First-principles data

With r²SCAN, we obtain for LiAuGa2S4 (I-4, #82) a valence-band separation Ev1 − Ev2 of 0.02 eV.
With r²SCAN, we obtain for Rb2AuBrF8 (Immm, #71) a valence-band separation Ev1 − Ev2 of 0.54 eV.
Calculations on Cs2BeSiS4 (Fddd, #70) with r²SCAN+rVV10 yield a valence-band separation Ev1 − Ev2 of 0.00 eV.
Calculations on Ga2TiO5 (Cmcm) with r²SCAN yield a valence-band separation Ev1 − Ev2 of 0.07 eV.
With r²SCAN, we obtain for Mg2InAlF8 (C2/m, #12) a valence-band separation Ev1 − Ev2 of 2.90 eV.
Calculations on In7GaP8 (F-43m) with r²SCAN+rVV10 yield a valence-band separation Ev1 − Ev2 of 0.00 eV.
With r²SCAN+rVV10, we obtain for C6H22N4O16P4Zn4 (P-1, #2) a valence-band separation Ev1 − Ev2 of 0.02 eV.
With r²SCAN, we obtain for Na2Li2ZnTeO6 (C2, #5) a valence-band separation Ev1 − Ev2 of 0.02 eV.
With r²SCAN+rVV10, we obtain for C2H6O (Pc) a valence-band separation Ev1 − Ev2 of 0.04 eV.
Calculations on HfTiO4 (I4_1/a, #88) with r²SCAN yield a valence-band separation Ev1 − Ev2 of 0.00 eV.
Calculations on Ba2BeSb2 (Ibam, #72) with r²SCAN+rVV10 yield a valence-band separation Ev1 − Ev2 of 0.00 eV.
Calculations on Sr2RhH5 (I4mm) with r²SCAN yield a valence-band separation Ev1 − Ev2 of 2.06 eV.